DFT results

| crystal | space group | system | method | remark | result |
|---|---|---|---|---|---|
| gas-phase electron-impact dissociative ionization SiFBrI + e⁻ → Br⁺ + SiFI + 2e⁻ | - | - | B2GP-PLYP-D3(BJ)//ωB97X-D3(BJ) | not checked against measurements | 0 K thermochemical limit for the reaction 13.85 eV |
| gas-phase reaction Ru(acac)3 + HF → RuF(acac)2 + Hacac | - | acac: acetylacetonato | transition-state theory on ωB97M(2)//PBE0-D3(BJ) | not checked against measurements; the saddle lies below the separated products; the barrier from the reactants' complex may be much higher | log10 of the pseudo-first-order rate constant in s⁻¹ at 100 Pa of co-reactant and 200 °C -6.8; log10 of the pseudo-first-order rate constant in s⁻¹ at 100 Pa of co-reactant and 300 °C -5.1; log10 of the pseudo-first-order rate constant in s⁻¹ at 100 Pa of co-reactant and 400 °C -4.0 |
| Ti | P63/mmc | Sc substituting for Ti at the I2 intrinsic stacking fault on (0001) | r²SCAN | not checked against measurements | ΔE_seg (site adjacent to the fault plane, nearest position, negative = segregation favored) 0.055 eV; minimum segregation energy among sites near the fault, negative if attractive 0.003 eV |
| amorphous Al2O3 with 7.2 OH per nm² | - | reaction SiH3Cl → SiH3* + Cl*, 1.11 nm² cell, gas at 10 Pa | transition-state theory on optB88-vdW//r2SCAN+rVV10 | r2SCAN+rVV10 missed its lab check on sticking probabilities; a lower path may exist; includes a surface proton's move; one patch of a glass that a learned potential made; the slab has a lower form; with estimated vibrations | base-10 logarithm of the unimolecular rate constant from the adsorbed state in s⁻¹ at 250 °C 0.5 |
| clean (110) surface of tungsten | - | Mo(C6H6)2 adsorbed on a full inhibitor layer of (dimethylamino)trimethylsilane (bound by SiMe3(NMe2) → SiC5H14N* + ½ H2; 2.0 per nm²), slab cell with a surface area of 1.48 nm² | transition-state theory on r2SCAN+rVV10 | not checked against measurements; a structure isn't fully relaxed; it binds more strongly between the inhibitors; rates may be too high at low temperature; the adsorbed precursor has a lower state, perhaps behind a barrier; with estimated vibrations | Arrhenius activation energy for molecular desorption (250 °C) 0.42 eV; log10(ν_des / s⁻¹) for desorption of the intact molecule at 250 °C 16.4; log10(k_des/s⁻¹) for molecular desorption at 150 °C 11.4; log10(k_des/s⁻¹) for molecular desorption at 250 °C 12.4; log10(k_des/s⁻¹) for molecular desorption at 350 °C 13.0 |
| SiO2(0001) α-quartz slab, initially clean with siloxane termination, following replacement of oxygen by chlorine (3.5 O nm⁻², 2 Cl for each) | - | reaction O(surface) + 2 HCl(g) → 2 Cl(surface) + H2O(g), A = 1.44 nm² per surface cell | RPBE//r2SCAN+rVV10 | not checked against measurements; a rebuilt layer, which a real surface needn't reach | mean energy change of the reaction on going from zero to this coverage 0.09 eV; mean energy of reaction for raising the coverage from 2.8 per nm² to this value -1.06 eV |
| w-InN | - | nitrogen vacancies, q = +3, without phonon-carrier scattering, orientational average | HSE06 (partly with r2SCAN force constants) + T-matrix and Boltzmann transport | the same calculation in r2SCAN missed its lab check on dopants that give free carriers; the defect's scattering is probably a little low; a lower structure may have been missed; this charge state may not be the stable one | defect density threshold for 10% suppression of κph at T = 300 K 2.5e+18 per cm³; defect density threshold for 50% suppression of κph at T = 300 K 3.8e+19 per cm³ |
| •Si≡(Ge,O,Si) dangling bond near the interface of the HfO2/SiO2/Si0.75Ge0.25(001) stack with the Si0.75Ge0.25 strained to Si | - | 0.6 Å into the Si0.75Ge0.25 from interface 1, the upper (001) face of Si0.75Ge0.25 against SiO2, total charge 0, reaction: Si• + HCl → Si-Cl + H | r²SCAN | one path at one site in one model; the released atom ends up bonded, not free; an end point may not be fully relaxed; not checked against measurements | energy of the separated products relative to the separated reactants 0.65 eV |
| gas-phase silylation TiCpCl3 + SiH4 → Ti(SiH3)CpCl2 + HCl | - | - | ωB97X-D3(BJ) | - | activation entropy at 298 K and 1 bar relative to the separated reactants on the singlet surface -158.7 J/(mol K); ΔZPE‡ (singlet, relative to separated reactants) 0.8 kJ mol⁻¹ |
| alpha-GeTe | R3m | Re on Ge's site | HSE | a charge may not be stable; this method missed its lab check on levels | zero-phonon line (ZPL) for electron capture at q = +1 0.39 eV; relaxation energy for electron capture in charge state +1 0.11 eV; emission peak energy for radiative electron capture in charge state +1 0.28 eV; spectral width of the emission at T = 300 K (e⁻ capture, initial q = +1) 0.17 eV |
| hcp Ru | - | - | GGA-PBEsol | not checked against measurements | ħ²ω_p² (Drude, E ∥ a) 73.2 eV²; ħ²ω_p² (Drude, E ∥ c) 91.9 eV² |
| amorphous InGaZnO_x (In/Ga/Zn molar ratio 5/1/6) | - | O atom (neighbours Zn at 2.03 Å (which has 4 O), In at 2.12 Å (6 O), Zn at 2.16 Å (5 O), In at 2.20 Å (5 O); H at 2.27 Å; 2.27 Å from the defect) at interstitial H (charge 0; as H on metal; nearest metals Zn at 1.8 Å, Zn at 1.9 Å, In at 2.1 Å, Zn at 2.1 Å and In at 3.2 Å) | r²SCAN | a learned potential made the glass; the structure isn't a minimum in HSE06; this form is never the stable one in HSE06 | A_iso(¹⁷O) -30.4 MHz; ¹⁷O hyperfine tensor eigenvalue closest to zero -9.6 MHz; intermediate-magnitude principal value of the ¹⁷O hyperfine tensor -9.9 MHz; ¹⁷O hyperfine principal value (largest in magnitude) -71.8 MHz |